Crystal; Space group; System; Method; Result
cubic lead lanthanum oxide PbLa2O4; Fd-3m, No. 227; constrained to the BaLa2O4 lattice; HSE; "avg. NN distance rNN 2.473 Å; average Pb-site bond length (4 nearest neighbors) 2.552 Å"
trigonal barium tantalum chromium oxide Ba3Ta2CrO9; P-3m1, No. 164; -1% [0001] uniaxial strain; r²SCAN; net magnetization 0.13 μB per atom